Calculated properties

Calculations on Cr2O3 (R-3) with r²SCAN+U yield a NV (300 K) of 2.4e+20 cm^-3, a valence-band separation Ev1 − Ev2 within the VBM spin channel of 0.19 eV and a separation of the valence-band edges of the two spin channels of 0.22 eV.
With r2SCAN meta-GGA, we obtain for Na3U2VSe6 (C2/m) a NV (300 K) of 2.5e+20 cm^-3, a valence-band separation Ev1 − Ev2 within the VBM spin channel of 0.06 eV and a separation of the valence-band edges of the two spin channels of 1.81 eV.
With r2SCAN meta-GGA, we obtain for spinel CdCr2S4 a NV (300 K) of 7.1e+20 cm^-3, a valence-band separation Ev1 − Ev2 within the VBM spin channel of 0.00 eV and a separation of the valence-band edges of the two spin channels of 0.12 eV.
Calculations on NiRe2O8·4H2O (P-1) with r²SCAN+U+rVV10 yield a NV (300 K) of 8.4e+20 cm^-3, a valence-band separation Ev1 − Ev2 within the VBM spin channel of 0.24 eV and a separation of the valence-band edges of the two spin channels of 0.36 eV.
Calculations on EuZnB5O10 (P2_1/c) with r2SCAN meta-GGA yield a NV (300 K) of 3.4e+20 cm^-3, a valence-band separation Ev1 − Ev2 within the VBM spin channel of 0.00 eV and a separation of the valence-band edges of the two spin channels of 0.15 eV.
Calculations on La2CrVS6 (P2_1/c) with r2SCAN meta-GGA yield a NV (300 K) of 6.9e+19 cm^-3, a valence-band separation Ev1 − Ev2 within the VBM spin channel of 0.10 eV and a separation of the valence-band edges of the two spin channels of 0.44 eV.
Calculations on Li2Mo(PO4)2 (Cc) with r²SCAN+U yield a NV (300 K) of 2.2e+20 cm^-3, a valence-band separation Ev1 − Ev2 within the VBM spin channel of 0.00 eV and a separation of the valence-band edges of the two spin channels of 1.43 eV.
Calculations on LiBaFeF6 (P312) with r²SCAN+U yield a NV (300 K) of 9e+20 cm^-3, a valence-band separation Ev1 − Ev2 within the VBM spin channel of 0.00 eV and a separation of the valence-band edges of the two spin channels of 0.88 eV.
With r²SCAN+rVV10, we obtain for Ra2US4 (Pbam) a NV (300 K) of 3e+20 cm^-3, a valence-band separation Ev1 − Ev2 within the VBM spin channel of 0.00 eV and a separation of the valence-band edges of the two spin channels of 1.58 eV.
Calculations on C15H13Cl3EuN3O (P-1) with r²SCAN+rVV10 yield a NV (300 K) of 1.6e+20 cm^-3, a valence-band separation Ev1 − Ev2 within the VBM spin channel of 0.08 eV and a separation of the valence-band edges of the two spin channels of 0.00 eV.
Calculations on C8H20F6N4O6PRh2 (P-1) with r²SCAN+rVV10 yield a NV (300 K) of 1e+21 cm^-3, a valence-band separation Ev1 − Ev2 within the VBM spin channel of 0.01 eV and a separation of the valence-band edges of the two spin channels of 0.01 eV.
Calculations on Rb2PtNp3O12 (R-3m) with r2SCAN meta-GGA yield a NV (300 K) of 6.2e+19 cm^-3, a valence-band separation Ev1 − Ev2 within the VBM spin channel of 0.04 eV and a separation of the valence-band edges of the two spin channels of 0.01 eV.
With r2SCAN meta-GGA, we obtain for NaBaPdF6 (C2) a NV (300 K) of 1.1e+21 cm^-3, a valence-band separation Ev1 − Ev2 within the VBM spin channel of 1.20 eV and a separation of the valence-band edges of the two spin channels of 1.08 eV.
With r²SCAN+U, we obtain for Mg30NiAlO32 (P4/mmm) a NV (300 K) of 8.2e+20 cm^-3, a valence-band separation Ev1 − Ev2 within the VBM spin channel of 1.06 eV and a separation of the valence-band edges of the two spin channels of 1.00 eV.
With r2SCAN meta-GGA, we obtain for La2Np2O7 (Fd-3m) a NV (300 K) of 1.3e+21 cm^-3, a valence-band separation Ev1 − Ev2 within the VBM spin channel of 0.00 eV and a separation of the valence-band edges of the two spin channels of 2.71 eV.
Calculations on BaFePuO6 (P-31c) with r²SCAN+U yield a NV (300 K) of 2.2e+20 cm^-3, a valence-band separation Ev1 − Ev2 within the VBM spin channel of 0.00 eV and a separation of the valence-band edges of the two spin channels of 0.32 eV.
Calculations on (NH4)2Be2NiF8·6H2O (P21/c) with r²SCAN+U+rVV10 yield a NV (300 K) of 7.9e+20 cm^-3, a valence-band separation Ev1 − Ev2 within the VBM spin channel of 0.00 eV and a separation of the valence-band edges of the two spin channels of 0.37 eV.
With r²SCAN+rVV10, we obtain for C14H8CuN6O2 (P-1) a NV (300 K) of 3.2e+20 cm^-3, a valence-band separation Ev1 − Ev2 within the VBM spin channel of 0.74 eV and a separation of the valence-band edges of the two spin channels of 0.72 eV.
Calculations on CsAmNb2O7 (Pmc2_1) with r2SCAN meta-GGA yield a NV (300 K) of 2.5e+20 cm^-3, a valence-band separation Ev1 − Ev2 within the VBM spin channel of 0.02 eV and a separation of the valence-band edges of the two spin channels of 2.05 eV.
With r2SCAN meta-GGA, we obtain for ScAm3O6 (R-3) a NV (300 K) of 1e+21 cm^-3, a valence-band separation Ev1 − Ev2 within the VBM spin channel of 0.00 eV and a separation of the valence-band edges of the two spin channels of 2.70 eV.
With r²SCAN+U+rVV10, we obtain for TlMgTiCl6 (Cc) a NV (300 K) of 4.7e+20 cm^-3, a valence-band separation Ev1 − Ev2 within the VBM spin channel of 0.00 eV and a separation of the valence-band edges of the two spin channels of 0.96 eV.
Calculations on AlAmTeO6 (P-31c) with r2SCAN meta-GGA yield a NV (300 K) of 1.1e+21 cm^-3, a valence-band separation Ev1 − Ev2 within the VBM spin channel of 0.00 eV and a separation of the valence-band edges of the two spin channels of 2.24 eV.
With r2SCAN meta-GGA, we obtain for Cu2U3Se7 (P63) a NV (300 K) of 1.3e+19 cm^-3, a valence-band separation Ev1 − Ev2 within the VBM spin channel of 0.06 eV and a separation of the valence-band edges of the two spin channels of 0.04 eV.
Calculations on C12H8CuN4S2 (C2/c) with r²SCAN+rVV10 yield a NV (300 K) of 9.6e+20 cm^-3, a valence-band separation Ev1 − Ev2 within the VBM spin channel of 0.00 eV and a separation of the valence-band edges of the two spin channels of 0.02 eV.